First-principles data

Within r2SCAN+rVV10, the reaction O-Al(iBu)2* → O-AlH(iBu)* + Me2C=CH2 (β-hydride elimination; following O-H* + Al(iBu)3 → O-Al(iBu)2* + isobutane; the grafted Al is bonded to one O and one OH of the surface) on α-cristobalite SiO2(101) with 4.9 single silanols per nm² (1.63 nm² cell) is found to have a highest occupied level of the slab (before the step, relative to vacuum) of -5.92 eV, a lowest unoccupied level of the slab (before the step, relative to vacuum) of -1.65 eV and a change in the cell's outward dipole (at the transition state, from the surface before the step) of 0.58 e Å. Within r2SCAN+rVV10, the etch step (*Si)3Si(OCH3) + HCl(g) → (*Si)2SiCl(OCH3) + *SiH (HCl breaking the Si-Si back bond) on Si(111), with one H on each top Si atom (1.15 nm² cell) (remark: its k-points omit Γ, so the gap may be too wide) is found to have a highest occupied level of the slab (before the step, relative to vacuum) of -4.88 eV and a lowest unoccupied level of the slab (before the step, relative to vacuum) of -3.46 eV.